DFT results

With MACE-MPA-0 (machine-learned potential), we obtain for WMoCo [P3m1] an average volume per atom of 14 Å^3/atom.
Calculations on F8 I1 O2 Sb1 [P2₁/c] with DD-PBE0 yield a calculated smallest direct gap of 7.567 eV.